{"compound": "Ag2HgS3SnTe", "space_group": "Cm", "method": "HSE06 hybrid DFT", "calculated smallest direct gap [eV]": 0.66, "calculated band gap in the presence of spin-orbit coupling [eV]": 0.65}
{"compound": "As24Ga16Sn3Zn5", "space_group": "P2", "method": "r2SCAN meta-GGA", "magnetization M [μ_B/atom]": 0.00}
{"compound": "C8N12P4S8", "space_group": "P-1", "method": "r²SCAN+rVV10", "mass density [g cm⁻³]": 1.89, "energy above the lowest-energy combination of other phases [meV/atom]": 229, "cohesive energy of the solid [eV atom⁻¹]": 4.87}
{"compound": "Ba6CsO18Ru2Ti3", "space_group": "P-3m1", "system": "face: (0 0 1)", "method": "r²SCAN+rVV10", "proportion of the equilibrium particle surface occupied by the dominant facet type [%]": 52, "particle elongation (Gibbs–Wulff construction)": 1, "contribution of {0001} to the surface area of the equilibrium crystal shape (ECS) [%]": 52}
{"compound": "Be6Hg32LiMoSe40", "space_group": "P-4", "method": "r²SCAN+rVV10", "mass density [g cm⁻³]": 7.62, "energy above the lowest-energy combination of other phases [meV/atom]": 64, "cohesive energy of the solid [eV atom⁻¹]": 2.37, "density of states at the Fermi level [per eV per atom]": 0.05}
{"compound": "CoSi2Ti6", "space_group": "P-62m", "system": "face: (0 0 1)", "method": "r²SCAN+rVV10", "Wulff-shape surface energy Σγ_hkl A_hkl/ΣA_hkl [J/m^2]": 2.44, "proportion of the equilibrium particle surface occupied by the dominant facet type [%]": 38, "flatness of the equilibrium crystal shape": 1.06, "particle elongation (Gibbs–Wulff construction)": 1, "sphericity of the Wulff shape": 0.97, "formation energy ΔE_f for a 5 nm crystallite [eV atom⁻¹]": -0.269}
{"compound": "AsCs2In2", "space_group": "I4/mmm", "method": "r²SCAN+rVV10", "magnetization M [μ_B/atom]": 0.00}
{"compound": "SrAg2Au4", "space_group": "I4/mmm", "method": "r²SCAN+rVV10", "average volume per atom [Å^3/atom]": 19.9}
{"compound": "Cs2GeSb2", "space_group": "Ibam", "method": "r²SCAN+rVV10", "mass density [g cm⁻³]": 4.46, "energy above the lowest-energy combination of other phases [meV/atom]": 36, "cohesive energy of the solid [eV atom⁻¹]": 2.70}
{"compound": "AsCo2Ge", "space_group": "Pmn21", "system": "(101) facet", "method": "r2SCAN meta-GGA", "remark": "on the Ge side of (101), next to Co", "r2SCAN H2* dissociation barrier [eV]": 0.04, "r2SCAN saddle-point energy for H2 dissociation [eV]": -0.36, "final-state energy for H2 dissociation onto adjacent sites (r2SCAN) [eV]": -0.36}
{"compound": "Hf3N5Sc2", "space_group": "I4/mmm", "method": "r2SCAN meta-GGA", "magnetization M [μ_B/atom]": 0.00}
{"compound": "CoGe2Rh", "space_group": "P21", "system": "(10-1) facet", "method": "RPBE", "DFT (RPBE) adsorption energy for H* [eV]": 0.01, "DFT (RPBE) adsorption energy for S* [eV]": -0.85, "RPBE adsorption energy difference E_ads(H) − E_ads(S) [eV]": 0.87}
{"compound": "CsGdSe3Zn", "space_group": "Cmcm", "system": "point defect V(Zn) (q = 0), Zn-rich regime", "method": "r²SCAN+rVV10", "energy of formation [eV]": 3.18}
{"compound": "AcBO3", "space_group": "Pnma", "method": "HSE06 hybrid DFT", "calculated smallest direct gap [eV]": 6.65}
{"compound": "GdBiV5O14(PO4)", "space_group": "P1", "method": "r2SCAN meta-GGA", "mass density [g cm⁻³]": 4.12, "energy above the lowest-energy combination of other phases [meV/atom]": 56, "cohesive energy of the solid [eV atom⁻¹]": 5.75}
{"compound": "Ge6Lu2Pt", "space_group": "C2/m", "method": "r2SCAN meta-GGA", "average volume per atom [Å^3/atom]": 19.2}
{"compound": "Na3BiO4", "space_group": "P2/c", "system": "(10-1) surface, against: water", "method": "band alignment in G0W0 (on r²SCAN's bands)", "quasiparticle ionisation energy (IE) from G_0W_0 [eV]": 6.82, "electron affinity from one-shot GW [eV]": 3.53, "G0W0 driving force for photocatalytic hydrogen evolution at pH 7 [eV]": 0.49, "OER overpotential χ(O₂) supplied by the G₀W₀ valence band edge at pH 7 [eV]": 1.57, "lower of the G0W0 driving forces for HER and OER on the most stable facet at pH 7 [eV]": 0.49}
{"compound": "Cu2I3Rb", "space_group": "Cmcm", "method": "r2SCAN meta-GGA", "calculated smallest direct gap [eV]": 2.61}
{"compound": "Au2NZr2", "space_group": "R-3m", "method": "r2SCAN meta-GGA", "calculated E_gap [eV]": 0.00}
{"compound": "CdN2Si", "space_group": "Pna21", "method": "an optimally tuned hybrid (PBE-based)", "tuned fraction of short-range exact exchange [%]": 23.0, "quadratic spread of the Wannier function used to tune the functional [Å²]": 1.48}
{"compound": "C9Cs", "space_group": "C2/m", "method": "r2SCAN meta-GGA", "formation energy from the elements [eV atom⁻¹]": -0.07}
{"compound": "Gd4InAl3Ta2O16", "space_group": "P21", "method": "r²SCAN+rVV10", "average volume per atom [Å^3/atom]": 12.1}
{"compound": "Al3IrTa2", "space_group": "R-3m", "method": "r2SCAN meta-GGA", "average volume per atom [Å^3/atom]": 15.3}
{"compound": "GePtSe4", "space_group": "P2/m", "system": "point defect V(Se) (q = 0), Se-rich regime", "method": "r²SCAN+D4", "energy of formation [eV]": 1.66}